First-principles data

crystal	system	functional	remark	harmonic vibrational frequency of the band's lowest mode [cm⁻¹]	ν̃_harm of the band's highest-wavenumber component [cm⁻¹]	harmonic frequency ω seen with the IR field perpendicular to the surface plane [cm⁻¹]	ν̃_harm for in-plane polarised light [cm⁻¹]
hydroxylated (101) face of α-cristobalite SiO2 with 4.9 OH nm⁻² present as single silanols	band of the Si-H stretch of SiH3 bonded to O (the higher in wavenumber of 2 such; 2 modes per cell) at the reacting site before the step O-SiH3* + H2O → O-SiH2(OH)* + H2 (earlier: SiH3(NiPr2) binds at O-H and loses NiPr2 as HNiPr2), lateral cell size 1.6 nm²	r2SCAN+rVV10	such values missed their lab check in r2SCAN+rVV10	2234	2248	2235	2244